Task: estimate the r²SCAN result for Ba2Cu4Te4O11Cl4 (#2).
Answer: calculated bandgap 0.34 eV